We ran r2SCAN ΔSCF on the aluminum–gold complex (Al_Si–Au_Si) in diamond cubic Si (charge -2, atom: Au with 3 Si at 2.36 Å and 1 Al at 2.47 Å, part of the defect) (remark: such values missed their lab check, which had only other elements; the reference defect: the ground state's spin is unsure; one k-point can split like atoms by about 0.3 eV; the frozen core may make Au's shifts too large) and found that its initial-state part of the Au 4f shift (relative to Au on Si's site at charge -1) is -0.49 eV.

We ran r2SCAN+rVV10 on the reaction 1/2 F2(g) → F(surface) on TiN(111), with a full layer of O in the places of the next N, after adsorbing 19.4 F per nm² (0.93 nm² cell) (remark: not checked against measurements; a rebuilt layer, which a real surface needn't reach) and found that its mean reaction energy (from zero up to this coverage) is -3.61 eV and its mean reaction energy (from 12.9 per nm² up to this coverage) is -3.43 eV.

When a sodium-for-niobium substitution (Na_Nb) in ferroelectric LiNbO₃ [R3c, No. 161] (under the most favourable growth conditions for the dopant, Δμ_Na = -2.69 eV and Δμ_Nb = -7.72 eV relative to the elemental phases) is calculated with r2SCAN with HSE06 band edges (remark: not checked against measurements), the formation energy with Fermi level in mid gap is 3.61 eV.

We ran r2SCAN+rVV10 on the reaction C4H12NOSi* + H2 → C4H13NOSi + H* at a full inhibitor layer of bis(dimethylamino)dimethylsilane (bound by SiMe2(NMe2)2 + H* → SiC4H12N* + C2H7N; 1.4 per nm²) on Cu₂O(100) with 5.6 bridging OH/nm² (model of native copper oxide) (1.43 nm² of surface per supercell) and found that its Bader charge of the reacting O atom at the transition state is -1.46 e.